Computed values

monolayer H-MoTe2 on a polar monolayer of α-In2Se3-type Ga2S3, 1×1 on 1×1 cells, the polar layer strained to fit, as the polar layer's dipole switches from away from H-MoTe2 to toward it by rev-vdW-DF2 with spin-orbit coupling (remark: not checked against measurements) -> change in the valence band offset (H-MoTe2's edge minus the polar layer's) -1.218 eV, change in the conduction band offset (H-MoTe2's edge minus the polar layer's) -1.110 eV, change in the mean electrostatic potential at H-MoTe2's atoms relative to the polar layer's 1.197 V
clean Ru(0001), reaction HfCl4 → HfCl3* + Cl* at a full inhibitor layer of methanesulfonic acid (bound by MeSO3H → CH3SO3* + ½ H2; 5.7 per nm²), less one molecule per cell,, 1.57 nm² supercell, gas pressure 10 Pa by transition-state theory on rev-vdW-DF2//r2SCAN+rVV10 (remark: not checked against measurements; a lower path may exist; a product has no bond to the surface, and might desorb; from a constrained structure, not a true saddle; includes a rearrangement of the surface; the inhibitors move aside, over an unknown barrier; the product can fall back, so it assumes a further step that takes 1 s; the top may be a constrained point on the way into the layer; with estimated vibrations) -> log10 of the site-normalized net reaction rate in s⁻¹ at 150 °C, with competing channels neglected -2.0, log10 of the site-normalized net reaction rate in s⁻¹ at 250 °C, with competing channels neglected -1.9, log10 of the site-normalized net reaction rate in s⁻¹ at 350 °C, with competing channels neglected -3.7